First-principles data

Within r2SCAN, Ru substituting for Al at the asymmetric 52.2° grain boundary (3 -4 0)/(2 -11 10) (Σ75) in CsCl-type RuAl (lowest arrangement found, 1.5 antisite atoms per nm²) (remark: not checked against measurements) is found to have a mean segregation energy E_seg per antisite atom referenced to a substitutional site in bulk RuAl (negative = favorable) of -0.47 eV. Within r2SCAN, Ru-site Si at the commensurate RuAl(110)/TiN(111) heterointerface, Ti-terminated on the TiN side (one solute per 1.64 nm² of interface, lattice-matched at 13:21 surface cells with a 11.3° twist, mismatch strain of 1.7% and -1.2% taken up by TiN) (remark: not checked against measurements; an idealized interface, with no sites tried inside the TiN) is found to have an E_seg at the most stable segregation site, relative to a substitutional site in bulk RuAl (negative if bound) of -0.43 eV.